DFT results

PET-MAD-S 1.6 (machine-learned potential) predicts that intermetallic YRh2PdGa4 (space group #166) has an isotropic shear modulus μ (Hill approximation) of 44.62 GPa, a Young's modulus E in the Hill approximation of 118.2 GPa, a C11 of 212.6 GPa, a C12 of 101.7 GPa, a C13 of 75.83 GPa and a C33 of 126.2 GPa.
DFT (r2SCAN) gives a nanosheet of intermetallic CuBi a work function Φ of 3.83 eV.
DFT (PBEsol) predicts that a neutral silver vacancy defect (Vac_Ag) (site 2 of 2) in SrAg2SnS3Se (space group #1) (32-atom cell, μi = μi(pure element)) has a defect formation energy of 0.10 eV.
DFT (PBEsol) gives As substituting for Si in Pt3Si (space group C2/m) (1 in 8) a substitution energy E_sub of 1.89 eV.